Simulation summary

## Zn in place of one W atom 1.5 Å below the W(100) surface
r2SCAN+rVV10 on rescaled rev-vdW-DF2 geometries results
remark: the same calculation in rev-vdW-DF2 missed its lab check on pure metals
substitutional formation energy E_form (Zn supplied by solid zinc, W removed to solid tungsten): 1.33 eV
segregation energy relative to the equivalent site 4.6 Å below the surface (negative if this site is favored): -0.13 eV

## Ti substituting for one Al atom at a depth of 2.1 Å in Al/Ni-terminated NiAl(110)
BEEF-vdW on rescaled rev-vdW-DF2 geometries results
remark: the same calculation in rev-vdW-DF2 missed its lab check on pure metals
substitutional formation energy E_form (Ti supplied by solid titanium, Al removed to solid aluminum): 0.27 eV
segregation energy relative to the equivalent site 4.2 Å below the surface (negative if this site is favored): -0.22 eV

## Ga substituting for one Ru atom in the first layer of the Ru(10-10) surface
r2SCAN+rVV10 on rescaled rev-vdW-DF2 geometries results
remark: the same calculation in rev-vdW-DF2 missed its lab check on pure metals
substitution energy of Ga for Ru (Ga referenced to gas-phase GaH3 minus 3/2 H2, Ru to solid Ru): -3.37 eV
segregation energy relative to the equivalent site 4.6 Å below the surface (negative if this site is favored): -1.73 eV

## one gallium atom incorporated on the ruthenium sublattice of RuAl at 1.3 Å below the aluminum-terminated (100) face
RPBE on rescaled rev-vdW-DF2 geometries results
remark: the same calculation in rev-vdW-DF2 missed its lab check on pure metals
substitution energy of Ga for Ru (Ga referenced to gas-phase GaH3 minus 3/2 H2, Ru to solid Ru): 0.27 eV
segregation energy relative to the equivalent site 4.3 Å below the surface (negative if this site is favored): 0.96 eV

## one Si-for-Al substitution 4.7 Å deep in θ-CuAl2(001) with Al termination
r2SCAN+rVV10 on rescaled rev-vdW-DF2 geometries results
remark: the same calculation in rev-vdW-DF2 missed its lab check on pure metals
substitutional formation energy E_form (Si supplied by solid silicon, Al removed to solid aluminum): 0.59 eV

## Sn substituting for one Ni atom at a depth of 4.0 Å in Ni/Si-terminated NiSi(111), lattice parameters b < a < c
RPBE on rescaled rev-vdW-DF2 geometries results
remark: the same calculation in rev-vdW-DF2 missed its lab check on pure metals; metastable, as a structure with a displaced host atom lies over 1 eV lower
substitution energy (Sn taken from solid α-Sn, Ni returned to ferromagnetic solid Ni): 3.76 eV

## C in place of one Si atom in the top plane of the Si-terminated tetragonal WSi2(112) surface, C relaxes off the site
RPBE on rescaled rev-vdW-DF2 geometries results
remark: the same calculation in rev-vdW-DF2 missed its lab check on pure metals
formation energy of substitutional C at the Si site with respect to CH4(g) − 2 H2(g) and Si(s): 3.16 eV
segregation energy relative to the equivalent site 4.4 Å below the surface (negative if this site is favored): -1.68 eV

## one tungsten atom incorporated on the molybdenum sublattice of Mo3Si at 0.6 Å below the silicon-terminated (110) face
r2SCAN+rVV10 on rescaled rev-vdW-DF2 geometries results
remark: the same calculation in rev-vdW-DF2 missed its lab check on pure metals
substitutional formation energy E_form (W supplied by solid tungsten, Mo removed to solid molybdenum): 0.42 eV
segregation energy relative to the equivalent site 4.1 Å below the surface (negative if this site is favored): 0.05 eV

## Ru in place of one Ti atom 4.0 Å below the Al-terminated Al3Ti(110) surface
r2SCAN+rVV10 on rescaled rev-vdW-DF2 geometries results
remark: the same calculation in rev-vdW-DF2 missed its lab check on pure metals
substitutional formation energy E_form (Ru supplied by solid ruthenium, Ti removed to solid titanium): -0.19 eV

## Nb(110) slab with a single N-for-Nb substitution at 4.6 Å depth, structural relaxation displaces nitrogen from the site
r2SCAN+rVV10 on rescaled rev-vdW-DF2 geometries results
remark: the same calculation in rev-vdW-DF2 missed its lab check on pure metals
substitution energy of N for Nb (N referenced to gas-phase NH3 minus 3/2 H2, Nb to solid Nb): 0.70 eV

## Sb_Rh in RhSi(011) (structure type MnP, Si termination, depth 0.5 Å), lattice constants ordered b < a < c, antimony displaced from the site upon relaxation
r2SCAN+rVV10 on rescaled rev-vdW-DF2 geometries results
remark: the same calculation in rev-vdW-DF2 missed its lab check on pure metals; metastable, as the impurity lies lower away from the site
substitution energy of Sb for Rh (Sb referenced to gas-phase SbH3 minus 3/2 H2, Rh to solid Rh): 0.09 eV

## one platinum atom incorporated on the nickel sublattice of NiSi2 at 3.8 Å below the silicon-terminated (111) face
r2SCAN+rVV10 on rescaled rev-vdW-DF2 geometries results
remark: the same calculation in rev-vdW-DF2 missed its lab check on pure metals
ΔE for host + Pt(s) → host with Pt replacing one Ni + Ni(s, ferromagnetic): 0.03 eV

## substitutional Hf at the Ir site 2.3 Å below the Al/Ir-terminated IrAl(110) surface
BEEF-vdW on rescaled rev-vdW-DF2 geometries results
remark: the same calculation in rev-vdW-DF2 missed its lab check on pure metals
substitutional formation energy E_form (Hf supplied by solid hafnium, Ir removed to solid iridium): 0.73 eV
segregation energy relative to the equivalent site 4.4 Å below the surface (negative if this site is favored): -1.31 eV

## Sc in place of one Co atom 0.7 Å below the Si-terminated CoSi2(111) surface, Sc relaxes off the site
RPBE on rescaled rev-vdW-DF2 geometries results
remark: the same calculation in rev-vdW-DF2 missed its lab check on pure metals; the thin clean slab is slightly more stable with its upper planes slid; metastable, as a structure with a displaced host atom lies lower
ΔE for host + Sc(s) → host with Sc replacing one Co + Co(s, ferromagnetic): 0.66 eV

## Si-terminated (112) slab of tetragonal MoSi2 with Mo substituted at one Si site 4.4 Å below the surface
RPBE on rescaled rev-vdW-DF2 geometries results
remark: the same calculation in rev-vdW-DF2 missed its lab check on pure metals
substitutional formation energy E_form (Mo supplied by solid molybdenum, Si removed to solid silicon): 2.18 eV

## Rh(100) slab with a single Ag-for-Rh substitution at 1.8 Å depth
RPBE on rescaled rev-vdW-DF2 geometries results
remark: the same calculation in rev-vdW-DF2 missed its lab check on pure metals
substitutional formation energy E_form (Ag supplied by solid silver, Rh removed to solid rhodium): 1.22 eV
segregation energy relative to the equivalent site 3.7 Å below the surface (negative if this site is favored): 0.13 eV

## In in place of one Al atom 4.0 Å below the Al-terminated Al3Ta(110) surface
rev-vdW-DF2 results
remark: this method missed its lab check on pure metals
substitution energy of In for Al (In referenced to gas-phase InH3 minus 3/2 H2, Al to solid Al): -0.86 eV

## Sn in place of one Pd atom 4.5 Å below the Pd(111) surface
RPBE on rescaled rev-vdW-DF2 geometries results
remark: the same calculation in rev-vdW-DF2 missed its lab check on pure metals
formation energy of substitutional Sn on the Pd site (relative to bulk solid α-Sn and Pd): -2.15 eV

## Hf substituting for one Ti atom in the first layer of the Ti(0001) surface
RPBE on rescaled rev-vdW-DF2 geometries results
remark: the same calculation in rev-vdW-DF2 missed its lab check on pure metals; magnetic, but relaxed without spin
substitutional formation energy E_form (Hf supplied by solid hafnium, Ti removed to solid titanium): 0.01 eV

## As in place of one N atom 4.8 Å below the N-terminated ε-TaN(10-11) surface
rev-vdW-DF2 results
remark: this method missed its lab check on pure metals
substitution energy (As taken from gaseous AsH3 minus 3/2 H2, N returned to gaseous NH3 minus 3/2 H2): 4.67 eV

## substitutional Ru at the Ti site 5.1 Å below the Si/Ti-terminated Ti5Si3(0001) surface
BEEF-vdW on rescaled rev-vdW-DF2 geometries results
remark: the same calculation in rev-vdW-DF2 missed its lab check on pure metals
substitutional formation energy E_form (Ru supplied by solid ruthenium, Ti removed to solid titanium): 0.60 eV

## Al/Sc-terminated (111) face of Al3Sc with one boron atom substituted at a top-layer aluminum site, structural relaxation displaces boron from the site
RPBE on rescaled rev-vdW-DF2 geometries results
remark: the same calculation in rev-vdW-DF2 missed its lab check on pure metals
substitution energy of B for Al (B referenced to gas-phase BH3 minus 3/2 H2, Al to solid Al): 0.97 eV
segregation energy relative to the equivalent site 4.9 Å below the surface (negative if this site is favored): -0.29 eV

## Ir(100) slab with a single F-for-Ir substitution at 3.8 Å depth
r2SCAN+rVV10 on rescaled rev-vdW-DF2 geometries results
remark: the same calculation in rev-vdW-DF2 missed its lab check on pure metals; the real surface reconstructs, unlike this one
substitutional formation energy E_f (μ_F from gaseous HF minus 1/2 H2, μ_Ir from bulk solid Ir): 4.39 eV

## substitutional Ge at a top-layer Sc site of the Sc-terminated ScSi(010) surface, axes c < a < b
RPBE on rescaled rev-vdW-DF2 geometries results
remark: the same calculation in rev-vdW-DF2 missed its lab check on pure metals; run without spin, though it may be magnetic
substitutional formation energy E_form (Ge supplied by solid germanium, Sc removed to solid scandium): 1.84 eV

## Ga replacing one Si atom at a depth of 3.5 Å in Ni-terminated δ-Ni2Si(100), lattice parameters b < a < c
RPBE on rescaled rev-vdW-DF2 geometries results
remark: the same calculation in rev-vdW-DF2 missed its lab check on pure metals; the clean slab may be magnetic
substitution energy of Ga for Si (Ga referenced to gas-phase GaH3 minus 3/2 H2, Si to solid Si): -0.54 eV

## one copper atom incorporated on the niobium sublattice of NbSi2 at 0.7 Å below the silicon-terminated (10-12) face
BEEF-vdW on rescaled rev-vdW-DF2 geometries results
remark: the same calculation in rev-vdW-DF2 missed its lab check on pure metals
substitutional formation energy E_form (Cu supplied by solid copper, Nb removed to solid niobium): 1.52 eV
segregation energy relative to the equivalent site 4.1 Å below the surface (negative if this site is favored): -1.83 eV

## Ir_Mo substitutional defect in amorphous Mo2C, mean of the per-site values
PBEsol on r2SCAN geometries results
remark: not checked against measurements; a learned potential made the glass
energy of substitution with Ir and Mo chemical potentials taken from the bulk elements: 0.21 eV

## W in place of one Ti atom 0.6 Å below the Si/Ti-terminated C54-TiSi2(131) surface, axes a < b < c
rev-vdW-DF2 results
remark: this method missed its lab check on pure metals
substitutional formation energy E_form (W supplied by solid tungsten, Ti removed to solid titanium): 0.61 eV
segregation energy relative to the equivalent site 4.6 Å below the surface (negative if this site is favored): -0.02 eV

## Ga in place of one Mo atom 0.7 Å below the stepped Mo(321) surface
BEEF-vdW on rescaled rev-vdW-DF2 geometries results
remark: the same calculation in rev-vdW-DF2 missed its lab check on pure metals
substitution energy of Ga for Mo (Ga referenced to gas-phase GaH3 minus 3/2 H2, Mo to solid Mo): -2.59 eV
segregation energy relative to the equivalent site 4.0 Å below the surface (negative if this site is favored): -1.21 eV

## substitutional N at the Si site 3.0 Å below the Co/Si-terminated CoSi(100) surface, structural relaxation displaces nitrogen from the site
RPBE on rescaled rev-vdW-DF2 geometries results
remark: the same calculation in rev-vdW-DF2 missed its lab check on pure metals; the clean slab may be magnetic; run without spin, though it may be magnetic
substitution energy of N for Si (N referenced to gas-phase NH3 minus 3/2 H2, Si to solid Si): 4.36 eV

## Ti_Ta substitutional defect in amorphous TaN, mean of the per-site values
PBEsol on r2SCAN geometries results
remark: not checked against measurements; a learned potential made the glass
energy of substitution with Ti and Ta chemical potentials taken from the bulk elements: -1.08 eV

## Pt(111) slab with a single Mo-for-Pt substitution at 2.3 Å depth
BEEF-vdW on rescaled rev-vdW-DF2 geometries results
remark: the same calculation in rev-vdW-DF2 missed its lab check on pure metals
substitutional formation energy E_form (Mo supplied by solid molybdenum, Pt removed to solid platinum): -1.79 eV
segregation energy relative to the equivalent site 4.6 Å below the surface (negative if this site is favored): -0.13 eV